Calculated properties

Formula	System	Theory	Remark	Result
a-Ta₂O₅ (4.7 OH/nm²)	MoCl5 adsorbed on a full inhibitor layer of butanethiol (bound by BuSH + OH* → C4H9S* + H2O; 3.1 per nm²), less one molecule per cell,, 1.27 nm² periodic slab model	r2SCAN+rVV10	one patch of a glass that a learned potential made; the slab has a lower form	closest Mo···S contact, Mo of the molecule to S of an inhibitor 2.46 angstrom; closest approach of the molecule's Cl to any surface Ta atom 2.47 angstrom; height of the precursor Mo atom above the topmost heavy atom of the undisturbed layer -1.6 angstrom; adsorbate net charge from Bader analysis -0.45 e
bare TiN(100) surface	reaction [C3H7O]* + Ru(tmm)(CO)3 → [C3H7O]Ru(tmm)(CO)2* + CO (Ru(tmm)(CO)3 = tricarbonyl(trimethylenemethane)ruthenium) at a full inhibitor layer of isopropanol (bound by iPrOH → C3H7O* + ½ H2; 5.0 per nm²), less one molecule per cell,, in-plane cell area 1.78 nm², pressure of the gas 10 Pa	transition-state theory on optB88-vdW//r2SCAN+rVV10	not checked against measurements; from a constrained structure, not a true saddle; its electronic state is in doubt; other bonds change too; with estimated vibrations	log10(k/s⁻¹) from the adsorbed state at 250 °C -24.5
amorphous MoO3 with 4.1 OH per nm² (a model of molybdenum's native oxide), carrying the product of O-H* + Ru(C6H6)(chd) → O-Ru(C6H6)(chd·H)*	reaction Ru(C6H6)(chd·H)* + H2 → Ru(chd·H)(H2)* + C6H6, in-plane cell area 1.46 nm², pressure of the gas 10 Pa	transition-state theory on optB88-vdW//r2SCAN+rVV10	not checked against measurements; a lower path may exist; from a constrained structure, not a true saddle; its electronic state is in doubt; one patch of a glass that a learned potential made; the precursor's own reaction is doubtful; with estimated vibrations	log10 of the site-normalised net rate (s⁻¹) at 150 °C, parallel reactions not considered -12.8; log10 of the site-normalised net rate (s⁻¹) at 250 °C, parallel reactions not considered -9.8; log10 of the site-normalised net rate (s⁻¹) at 350 °C, parallel reactions not considered -7.8; log10 of the site-normalised net rate (s⁻¹) at 450 °C, parallel reactions not considered -6.3
clean Rh(111)	reaction Ru(EtCp)2 → Ru(EtCp)* + EtCp* (Ru(EtCp)2 = bis(ethylcyclopentadienyl)ruthenium) at a full inhibitor layer of butanethiol (bound by BuSH → C4H9S* + ½ H2; 7.0 per nm²), less one molecule per cell,, in-plane cell area 0.99 nm², pressure of the gas 10 Pa	transition-state theory on rev-vdW-DF2//r2SCAN+rVV10	not checked against measurements; a surface atom is drawn up, over an unknown barrier; from a constrained structure, not a true saddle; its electronic state is in doubt; r2SCAN+rVV10's magnetism here may be an artefact; the final products' energy is unknown; the reference layer relaxed to a lower form; with estimated vibrations	log10 of the site-normalised net rate (s⁻¹) at 150 °C, parallel reactions not considered -61.3; log10 of the site-normalised net rate (s⁻¹) at 250 °C, parallel reactions not considered -49.8; log10 of the site-normalised net rate (s⁻¹) at 350 °C, parallel reactions not considered -42.0
clean Cu(111)	reaction [C4H9S]* + Ru(chd)(CO)3 → [C4H9S]Ru(chd)(CO)2* + CO (Ru(chd)(CO)3 = tricarbonyl(1,3-cyclohexadiene)ruthenium) at a full inhibitor layer of butanethiol (bound by BuSH → C4H9S* + ½ H2; 6.1 per nm²), 1.48 nm² periodic slab model	r2SCAN+rVV10	not checked against measurements; from a constrained structure, not a true saddle	E_TS − E(separated reactants) 7.06 eV; E_a from the adsorbed state 7.43 eV
hydroxylated (-111) surface of monoclinic HfO₂ with terminal and bridging OH coverages of 2.3 and 2.3 nm⁻², respectively	reaction O-H* + MoOCl4 → O-MoOCl3* + HCl, 1.31 nm² periodic slab model	ωB97M-V//r2SCAN+rVV10	not checked against measurements	energy of the separated products relative to the separated reactants -1.18 eV
a-SiO₂ (4.1 OH/nm²)	HfCl4 adsorbed on a full inhibitor layer of (tert-butyl)(dimethylamino)dimethylsilane (bound by SiMe2(tBu)(NMe2) + H* → SiC6H15* + C2H7N; 2.1 per nm²), less one molecule per cell,, in-plane cell area 1.45 nm², pressure of the gas 10 Pa	transition-state theory on ωB97M-V//r2SCAN+rVV10	not checked against measurements; one patch of a glass that a learned potential made; the slab has a lower form; with estimated vibrations	log10 of the equilibrium fractional coverage of the molecular (non-dissociated) precursor state at 250 °C, ignoring its reactions -1.4
Cu(100), with half a layer of Cl in fourfold hollows (c(2×2)) versus amorphous SiO2 with 4.1 OH per nm²	initial uptake of Mo(CO)6 with no inhibitor, precursor at 10 Pa	transition-state theory on r2SCAN+rVV10 (no better than guessing on published processes)	this method missed its lab check on sticking probabilities; first steps on ideal surfaces, not a film's selectivity; one patch of a glass that a learned potential made; the slab has a lower form; this approach missed its lab check on selectivity; uptake on Cl-covered Cu may be too high	uptake-rate ratio, Cl-covered Cu over SiO₂, as log10, at 150 °C -6.9; uptake-rate ratio, Cl-covered Cu over SiO₂, as log10, at 250 °C -5.4; uptake-rate ratio, Cl-covered Cu over SiO₂, as log10, at 350 °C -4.4
native copper oxide modeled as Cu₂O(100) with 5.6 bridging OH nm⁻²	H2O adsorbed on a full inhibitor layer of ethanol (bound by EtOH + OH* → C2H5O* + H2O; 5.6 per nm²), 1.43 nm² periodic slab model	r2SCAN+rVV10	-	change in surface dipole moment per simulation cell upon adsorption (positive when its positive end faces outward) -0.19 e Å; zero-point energy (ZPE) contribution to the adsorption energy 0.08 eV; entropy change on adsorption (harmonic approximation, 250 °C, 1 bar) -130 J/(mol K)
clean W(110)	reaction [C6H5N]H* + SiH3(NiPr2) → [C6H5N]SiH3* + HNiPr2 (SiH3(NiPr2) = (diisopropylamino)silane) at a full inhibitor layer of aniline (bound by aniline → C6H6N* + ½ H2; 2.7 per nm²), in-plane cell area 1.48 nm², pressure of the gas 10 Pa	transition-state theory on r2SCAN+rVV10	not checked against measurements; an unconfirmed saddle; other bonds change too; the true top may be higher; with estimated vibrations	log10 of the site-normalised net rate (s⁻¹) at 150 °C, parallel reactions not considered 4.3; log10 of the site-normalised net rate (s⁻¹) at 250 °C, parallel reactions not considered 4.3; log10 of the site-normalised net rate (s⁻¹) at 350 °C, parallel reactions not considered 4.3
clean Ru(0001)	(tert-butylimido)tris(dimethylamido)tantalum adsorbed on a full inhibitor layer of (dimethylamino)trimethylsilane (bound by SiMe3(NMe2) → SiC5H14N* + ½ H2; 1.9 per nm²), 1.57 nm² periodic slab model	r2SCAN+rVV10	-	closest Ta···H contact, Ta of the molecule to H of an inhibitor 3.30 angstrom
a-InGaZnO₄ (6.9 OH/nm²)	reaction HfCl4 → HfCl3* + Cl* at a full inhibitor layer of butanethiol (bound by BuSH + OH* → C4H9S* + H2O; 5.2 per nm²), 1.16 nm² periodic slab model	rev-vdW-DF2//r2SCAN+rVV10	not checked against measurements; a surface atom is drawn up, over an unknown barrier; one patch of a glass that a learned potential made; the slab has a lower form; the top may be a constrained point on the way into the layer	E_TS − E(separated reactants) 0.77 eV; change in transition-state energy due to the inhibitor (inhibited − uninhibited, most favorable site on each) 2.29 eV
hydroxylated wurtzite ZnO(0001), with 5.6 bridging OH per nm²	tricarbonyl(2,3-dimethylbutadiene)ruthenium adsorbed, 1.08 nm² cell	transition-state theory on r2SCAN+rVV10	not checked against measurements; a lower, reacted state exists; the polar slab has an unscreened field	Arrhenius E_a for molecular desorption at 250 °C 0.74 eV; log10(ν_des / s⁻¹) for desorption of the intact molecule at 250 °C 17.9; log10 of the molecular desorption rate constant in s⁻¹ at 150 °C 9.0; log10 of the molecular desorption rate constant in s⁻¹ at 250 °C 10.8; log10 of the molecular desorption rate constant in s⁻¹ at 350 °C 11.9; log10 of the molecular desorption rate constant in s⁻¹ at 450 °C 12.7
β-Si₃N₄(0001) surface terminated with 6.0 Si-H and 6.0 NH groups per nm²	tricarbonyl(trimethylenemethane)ruthenium adsorbed, 1.50 nm² periodic slab model	transition-state theory on ωB97M-V//r2SCAN+rVV10	not checked against measurements	Arrhenius E_a for molecular desorption at 250 °C 0.48 eV; log10 of the molecular desorption rate constant in s⁻¹ at 150 °C 11.2; log10 of the molecular desorption rate constant in s⁻¹ at 250 °C 12.3; log10 of the molecular desorption rate constant in s⁻¹ at 350 °C 13.1
amorphous TiO2 with 4.1 OH per nm², carrying the product of O-H* + Ru(chd)(CO)3 → O-Ru(CO)3(chd·H)*	reaction Ru(CO)3(chd·H)* + H2 → Ru(CO)2(chd·H)(H2)* + CO, 1.46 nm² cell	optB88-vdW//r2SCAN+rVV10	not checked against measurements; a lower path may exist; one patch of a glass that a learned potential made; the ligand could probably leave far faster unaided	E_a from the adsorbed state 1.34 eV; E_TS − E(separated reactants) 1.21 eV
O-Mo(PhEt)(PhEt·H)*-modified a-Al₂O₃ (7.2 OH per square nanometre), the chemisorbed product of O-H* + Mo(PhEt)2 → O-Mo(PhEt)(PhEt·H)*	reaction Mo(PhEt)(PhEt·H)* + H2 → MoH(PhEt)* + PhEt·H2, 2.22 nm² periodic slab model	r2SCAN+rVV10	not checked against measurements; one patch of a glass that a learned potential made; the slab has a lower form	reaction energy from the separated reactants to the adsorbed products 0.59 eV; energy of the separated products relative to the separated reactants 1.83 eV; reaction energy for desorption of the gaseous product 1.24 eV
bare TiC(100)	reaction Ru(tmm)(CO)3 → Ru(tmm)(CO)2* + CO* (Ru(tmm)(CO)3 = tricarbonyl(trimethylenemethane)ruthenium) at a full inhibitor layer of butanethiol (bound by BuSH → C4H9S* + H*; 2.5 per nm²), less one molecule per cell,, 1.21 nm² cell, gas at 10 Pa	transition-state theory on r2SCAN+rVV10	not checked against measurements; the product can fall back, so it assumes a further step that takes 1 s; with estimated vibrations	log10 of the site-normalised net rate (s⁻¹) at 150 °C, parallel reactions not considered -12.1; log10 of the site-normalised net rate (s⁻¹) at 250 °C, parallel reactions not considered -10.4; log10 of the site-normalised net rate (s⁻¹) at 350 °C, parallel reactions not considered -11.0
clean Mo(110)	reaction [C4H7O]* + MoF6 → F* + [C4H7O]MoF5* at a full inhibitor layer of butanal (bound by butanal → C4H7O* + ½ H2; 5.9 per nm²), less one molecule per cell,, in-plane cell area 1.54 nm², pressure of the gas 10 Pa	transition-state theory on optB88-vdW//r2SCAN+rVV10	not checked against measurements; from a constrained structure, not a true saddle; the adsorbed precursor is ionized, so this holds only at about one per cell; with estimated vibrations	log10(k/s⁻¹) from the adsorbed state at 400 °C 5.5
Si0.5Ge0.5(100)-(2×1), with one H on each dimer atom	B2H6 adsorbed, 1.22 nm² cell	transition-state theory on HSE06-D3(BJ)//r2SCAN+rVV10	not checked against measurements; one random arrangement of the alloy	log10 of the molecular desorption rate constant in s⁻¹ at 150 °C 12.3; log10 of the molecular desorption rate constant in s⁻¹ at 250 °C 12.7; log10 of the molecular desorption rate constant in s⁻¹ at 350 °C 12.9; log10 of the molecular desorption rate constant in s⁻¹ at 450 °C 13.1
hydroxylated monoclinic ZrO2(-111), with 4.5 bridging OH per nm², carrying the product of O-H* + Ru(PhEt)(Et-chd) → O-Ru(PhEt)(Et-chd·H)*	reaction Ru(PhEt)(Et-chd·H)* + H2 → Ru(Et-chd·H)(H2)* + PhEt (with further changes of bonds, with the co-reactant's H-H bond parted), 1.33 nm² periodic slab model	ωB97M-V//r2SCAN+rVV10	not checked against measurements; other bonds change too	reaction energy from the separated reactants to the adsorbed products -0.22 eV; energy of the separated products relative to the separated reactants 0.61 eV; reaction energy for desorption of the gaseous product 0.83 eV